Simulation summary

## CsCl-type MnNi
r²SCAN results
largest atomic moment: 3.79 μB
magnetisation: 2.25 T
size of the spin polarisation at Fermi level: 38 %
lead of parallel spins over the best other order: 141 meV per magnetic atom

## Zn2BeO3 (zinc beryllium oxide) (Imm2)
r2SCAN+rVV10 results
remark: or more
electrons' least distance to the next band, among the states near their edge: 5.00 eV
electrons' distance to the next band at their edge: 5.00 eV

## Zr2WO6 (zirconium tungsten oxide) (C2/m), (101) surface plane
r2SCAN+U+rVV10 results
surface energy: 1.3 J/m²

## In5Se8 (indium selenide) (F-43m)
r2SCAN+rVV10 results
remark: the magnetic order is undecided
net moment: 0.0 μB per atom